crystal  symmetry  case  experiment  method  remark  result
orthorhombic ordered InAs$_{0.4}$Sb$_{0.6}$  Imm2  (001) in-plane biaxial strain of -3%  -  DFT-PBEsol  without LO-TO splitting  maximum zone-center phonon frequency (no LO-TO splitting) 216 1/cm
tetragonal MgTe (magnesium telluride)  P4$_{2}$/mnm  at p = 0.5 GPa  MgTe (zincblende, F-43m) at ambient pressure: band gap = 3.4 eV (direct, low temperature)  DFT (LDA)  -  calculated minimum direct band gap 2.408 eV